Computed values

Formula & Space group & Case & Theory & Remark & Spin population summed over all Ca atoms [electrons] & Spin population summed over all Hf atoms [electrons] & Spin population summed over all O atoms [electrons] & Spin population summed over all Sn atoms [electrons] \\
\hline
monoclinic hafnium oxide & P2$_{1}$/c & (Ca$_\text{Hf}$–Sn$_\text{Hf}$) defect complex, -1 charge state, S = 1/2, symmetry close to C1 & DD-PBE0 on HSE06 geometries & this charge is never the stable one & 0.01 & -0.02 & 1.01 & -0.01 \\